{"compound": "the gas-phase abstraction Cu(iPr-amd) + CH3 → Cu(CH3CH(CH3)NC(CH3)NC(CH3)CH3) + CH4", "system": "iPr-amd: N,N'-diisopropylacetamidinate", "method": "ωB97M-V//ωB97X-D3(BJ)", "remark": "this method missed its lab check on transition metals' reaction enthalpies", "ΔH_rxn at 298 K [kJ mol⁻¹]": -95.7, "Gibbs free energy of reaction at 100 °C and 1 bar [kJ mol⁻¹]": -91.4, "Gibbs free energy of reaction at 200 °C and 1 bar [kJ mol⁻¹]": -90.6, "Gibbs free energy of reaction at 300 °C and 1 bar [kJ mol⁻¹]": -89.9, "Gibbs free energy of reaction at 400 °C and 1 bar [kJ mol⁻¹]": -89.1}
{"compound": "gas-phase reaction Sr(acac)2 + H2O → Sr(OH)(acac) + Hacac", "system": "acac: acetylacetonato", "method": "ωB97M-V//PBE0-D3(BJ)", "remark": "not checked against measurements", "enthalpy of reaction at 298 K [kJ mol⁻¹]": 124.3, "ΔG_rxn at 298 K and 1 bar [kJ mol⁻¹]": 109, "ΔG_rxn at 500 K and 1 bar [kJ mol⁻¹]": 97, "ΔG_rxn at 700 K and 1 bar [kJ mol⁻¹]": 84}
{"compound": "gas-phase reaction SbI3 + HF → SbFI2 + HI", "method": "r2SCAN-D4//PBE0-D3(BJ)", "remark": "not checked against measurements", "enthalpy of reaction at 298 K [kJ mol⁻¹]": 33.6}
{"compound": "the gas-phase reaction BH2N(CH3)2 → CH3NCH2 + BH3", "method": "CCSD(T)//PBE0-D3(BJ)", "remark": "not checked against measurements", "enthalpy of reaction at 298 K [kJ mol⁻¹]": 254.9}
{"compound": "gas-phase reaction Mo(MeCp)(CO)2(NO) + SiH(NH2)3 → MoH(CO)2(NO) + Si(NH2)3(cyclo[C(CH3)CHCHCHCH])", "system": "second reactant: a molecular model of a hydride on nitride; surface modeled: silicon nitride", "method": "PBE0-D3(BJ)//ωB97X-D3(BJ)", "remark": "not checked against measurements", "ΔH_rxn at 298 K [kJ mol⁻¹]": 305.0}
{"compound": "gas-phase reaction TaHCl4 → TaCl3 + HCl", "method": "ωB97M-V//PBE0-D3(BJ)", "remark": "not checked against measurements; spin-contaminated; a ground state's spin is unsure", "enthalpy of reaction at 298 K [kJ mol⁻¹]": 223.0, "ΔG_rxn at 298 K and 1 bar [kJ mol⁻¹]": 179, "ΔG_rxn at 500 K and 1 bar [kJ mol⁻¹]": 150, "ΔG_rxn at 700 K and 1 bar [kJ mol⁻¹]": 121}
{"compound": "homogeneous gas reaction in which Co(CO)2(NO) oxidatively adds Si2H6 to afford Co(SiH3)2(CO)2(NO)", "method": "r2SCAN-D4//ωB97X-D3(BJ)", "remark": "the same calculation in ωB97M-V missed its lab check on transition metals' reaction enthalpies; spin-contaminated; the path may end in a higher isomer of the product", "ΔH_rxn at 298 K [kJ mol⁻¹]": -128.2}
{"compound": "homogeneous gas reaction in which IrCl3 oxidatively adds SiH4 to afford IrH(SiH3)Cl3", "method": "PW6B95-D3(BJ)//ωB97X-D3(BJ)", "remark": "the same calculation in ωB97M-V missed its lab check on transition metals' reaction enthalpies; a ground state's spin is unsure; a species has a lower, rearranged form; strong spin-orbit coupling is left out", "ΔH_rxn at 298 K [kJ mol⁻¹]": -106.1}